Computed values

Crystal  System  Theory  Remark  Result
Cu2O(100) with 5.6 bridging OH per nm² (a model of copper's native oxide), carrying the product of O-H* + RuO4 → O-RuO3(OH)*  reaction RuO3(OH)* + H2 → (RuO3(OH)·H2)* (with its H-H bond parted), 1.43 nm² cell  r²SCAN+rVV10  the precursor's own reaction is doubtful  length of the new H-O bond in the product (shorter of two) 0.96 Å; length of the new H-O bond in the product (longer of two) 0.97 Å
OH-terminated amorphous SiO2 (4.1 OH nm⁻²)  reaction APTES → C9H22NO3Si* + H* (by N-H scission, opening one of the surface's Si-O bonds; APTES = (3-aminopropyl)triethoxysilane), supercell area of 1.45 nm²  r²SCAN+rVV10  one patch of a glass that a learned potential made; the slab has a lower form  length of the new H-O bond in the product 0.97 Å; length of the new N-Si bond in the product 1.68 Å
OH-terminated amorphous Al2O3 (7.2 OH nm⁻²)  reaction triazole → C2H2N3* + H* (by N-H scission; triazole = 1,2,4-triazole), supercell area of 1.11 nm²  r²SCAN+rVV10  one patch of a glass that a learned potential made; other bonds change too; the slab has a lower form  length of the new H-O bond in the product 0.98 Å; length of the new N-Al bond in the product 1.92 Å